Calculated properties

initially bare Mo(110), then modified (added Cl: 7.2 per nm²), recoil ejection of MoCl2 from the surface, kick along the outward normal to the group MoCl2 as a whole with ligands that it shared with its neighbours, which has 10 Mo-Mo and 4 Cl-Mo bonds to the surface and whose Mo lies 1.90 Å below the highest atom, 0.84 nm² cell at 0 K / r2SCAN (remark: this method missed its lab check on differences between elements' cohesive energies) / unrelaxed removal energy of neutral MoCl₂ (all atoms fixed) 10.29 eV
2×1-reconstructed Si₀.₅Ge₀.₅(100) surface, one Cl per dimer atom, etch step (*Ge)(*Si)GeCl2 + Cl(g) → (*Ge)GeCl3 + *Si• (Cl• breaking the Ge-Si back bond, from the Ge side; once the site has reacted with 1 Cl2), at a site where one Ge atom starts bonded to Cl at 2.18, Cl at 2.27, Si at 2.44, Ge at 2.53 Å, 1.22 nm² cell / HSE06-D3(BJ)//r2SCAN+rVV10 with a CCSD(T) cluster correction (remark: not checked against measurements; includes the strain of a crowded layer; one random arrangement of the alloy; the path was followed in a higher electronic state; without the halogen atom's spin-orbit coupling) / reaction energy relative to the separated reactants -2.03 eV
amorphous oxide of In and Zn in the atomic ratio 1:2, O atom (bonded to 4 Zn; 2.99 Å from the defect) at an O vacancy holding one H (charge +1; as H on metal; the missing O was bonded to 2 In and 2 Zn; nearest metals Zn at 2.0 Å, In at 2.1 Å, Zn at 2.1 Å, In at 2.5 Å and Zn at 2.9 Å) / HSE06 on r2SCAN geometries (remark: such values missed their lab check; a learned potential made the glass) / C_Q(¹⁷O) 2.81 MHz
RhCl₃ + CH₃C(O)OH → Rh(CH₃C(O)O)Cl₂ + HCl (protonolysis, gas phase) / transition-state theory with Eckart tunneling on PBE0-D3(BJ)//ωB97X-D3(BJ) (remark: the same calculation in ωB97M-V missed its lab check on rates; a ground state's spin is unsure; needs a change of spin, so may be far slower; overstated, as the saddle lies below the reactants) / log₁₀ k_∞ at 100 °C (singlet PES, k_∞ in cm³ molec⁻¹ s⁻¹) -10.9 / log₁₀ k_∞ at 200 °C (singlet PES, k_∞ in cm³ molec⁻¹ s⁻¹) -11.8 / log₁₀ k_∞ at 300 °C (singlet PES, k_∞ in cm³ molec⁻¹ s⁻¹) -12.3 / log₁₀ k_∞ at 400 °C (singlet PES, k_∞ in cm³ molec⁻¹ s⁻¹) -12.6
amorphous oxide of In and Zn in the atomic ratio 5:1, In atom (neighbours O at 2.05, 2.12, 2.15, 2.15, 2.25 and 2.28 Å; nearest metal Zn at 3.18 Å), pristine structure from quench run 6 / HSE06 ΔSCF on r2SCAN geometries (remark: not checked against measurements; a learned potential made the glass) / In 3d core-level binding energy shift relative to the In average in the defect-free film -0.34 eV
monoclinic HfO₂ (P2₁/c), tungsten substitutional on hafnium next to a hydrogen interstitial defect (W_Hf–Hᵢ), charge -1, spin 1, about C1 symmetry, nucleus: W with 1 H at 1.64 Å and 7 O at 2.01 to 2.67 Å, part of the defect and with the most spin / r2SCAN on HSE06 geometries (remark: transition-metal guests' couplings missed their lab check; the orbital term is left out, and may be large; the isotropic part lacks core polarization; in a test radical the isotropic part was over 25% off the all-electron value) / anisotropic ¹⁸³W hyperfine coupling constant b (A∥ = a + 2b) 10.3 MHz
wurtzite InN, zirconium substitutional on indium (ZrIn), defects of charge +1, no scattering by free electrons or holes, mean over crystal directions / r2SCAN + T-matrix and Boltzmann transport (remark: this method missed its lab check on dopants that give free carriers; the defect's scattering is probably a little low) / lattice thermal conductivity (LTC) with 1 × 10^17 defects/cm^3 at T = 300 K 118 W m⁻¹ K⁻¹ / κ_lat(300 K) at a defect concentration of 1×10¹⁸ cm⁻³ 117 W m⁻¹ K⁻¹ / k_L (300 K, defect conc. 1e19 cm⁻³) 110 W m⁻¹ K⁻¹ / lattice contribution to the thermal conductivity at 300 K with 1 × 10²⁰ defects per cm³ 83.2 W m⁻¹ K⁻¹ / k_L (300 K, defect conc. 1e21 cm⁻³) 41.9 W m⁻¹ K⁻¹
transition state of the gas-phase abstraction Sc(Me-amd)3 + H → Sc(CH3NC(CH2)NCH3)(Me-amd)2 + H2, doublet path; Me-amd: N,N'-dimethylacetamidinate / ωB97X-D3(BJ) / absolute value of the imaginary frequency 1469 cm⁻¹ / net Hirshfeld charge on the first reactant moiety 0.01 e / integrated spin density on the atoms of reactant 1 0.57